Calculated properties

- PbHg2MgTeS3 in P1: HSE (remark: doubtful: it includes the strain energy of another functional's geometry) energy relative to the composition-weighted average of PbHg2MgTe4 and PbHg2MgS4 in their I-4 forms -5.935 meV atom⁻¹